Simulation summary

Within r2SCAN, Cl impurity at the fcc Cu Σ9[11̄0](111)/(1̄1̄5) asymmetric tilt grain boundary (one segregated atom for every 1.00 nm² of boundary) (remark: this method missed its lab check) is found to have a segregation energy from a substitutional site in bulk Cu (negative if bound) (most stable site) of -0.75 eV.